DFT results

- CGe$_2$ (P2$_1$, no. 4), neutral germanium vacancy (V$_{Ge}$) (next to 2 C), 24-atom supercell: SCAN+rVV10 electronic density of states near the Fermi level (within about 0.4 eV) 0.191 states/eV per atom
- FeH$_2$O$_5$P (C2/c, no. 15): r2SCAN+rVV10 (remark: not the ground state) largest on-site spin moment 4.069 Bohr magnetons
- In$_4$SSe$_3$ (Pmm2, no. 25), indium-site germanium (Ge$_{In}$) (site 4 of 4), 1/16 substitution: rVV10 (remark: doubtful: the moment doesn't fit the electron count, so bands are partly filled on this k-mesh) net magnetic moment of the simulation cell (spin only) 0.743 Bohr magnetons, largest on-site spin moment 0.081 Bohr magnetons
- AgCa$_2$Cu$_2$ (C2/c, no. 15): PET-MAD-S 1.6 (machine-learned potential) mean atomic volume 20.9 A^3/atom
- CdCs$_2$Mg$_3$Na$_2$Sb$_4$ (Cm, no. 8): SevenNet-0 (machine-learned potential) polycrystalline shear modulus in the Voigt-Reuss-Hill approximation 8.89 GPa, Young's modulus E in the Hill approximation 22.62 GPa, frequency of the highest optical mode at Γ in the computed cell 239.9 1/cm, energy of mixing ΔE$_{mix}$ (reference states: CsNaCd$_2$Sb$_2$ and CsNaMg$_2$Sb$_2$, both in space group P$\bar{3}$m1) 0.436 meV per atom, Voigt-Reuss-Hill Poisson ratio ν$_{VRH}$ 0.273, polycrystalline P-wave velocity 2.676 km s⁻¹
- HfN$_2$Ti (R3m, no. 160), neutral boron interstitial (B$_{i}$), 28-atom cell, chemical potentials of the pure elements: HSE06 (remark: doubtful: it includes the strain energy of another functional's geometry) formation energy E$_f$ 1.53 eV
- TiNb2 (Cmcm), (001) surface, 4.7 Å film: PBEsol work function 4.56 eV
- Ag$_2$AuSn$_4$(001) (C2/m, no. 12), 5.5 Å thick film: PBEsol work function 4.24 eV
- Ca$_2$N$_3$Nb (C2/c, no. 15): TPSS m$_h$* (harmonic average over directions) 0.562 mₑ
- PtSrZn(11$\bar{2}$0) (P6$_3$/mmc, no. 194), 6.5 Å thick film: r²SCAN average nearest-neighbor distance ⟨d$_{NN}$⟩ 2.710 Å, film thickness (nucleus to nucleus) 4.253 Å, min. internuclear distance 2.415 Å
- Ca$_3$GaIn(001) (Cmcm, no. 63), 5.3 Å thick film: PBEsol work function 3.05 eV
- Au5Cu3 (P4/mmm): PBEsol computed VBM–CBM gap 0.00 eV
- AuCu$_3$Pd(001) (C2/c, no. 15), 4.3 Å thick film: EAM (force field) E$_{surf}$ 1.40 J m-2
- B$_2$GaIr$_5$Mg$_2$ (P4/mbm, no. 127), gallium-site indium (In$_{Ga}$), 1/4 substitution: rev-vdW-DF2 (remark: doubtful: it includes the strain energy of another functional's geometry) substitution energy 1.44 eV
- C$_3$Cu$_2$K$_2$Si (I4mm, no. 107): r²SCAN electron effective mass m* 0.45 mₑ
- Ru$_5$ScV$_4$ (P4/mmm, no. 123): HISS electronic density of states near the Fermi level (within about 0.2 eV) 0.750 states/eV per atom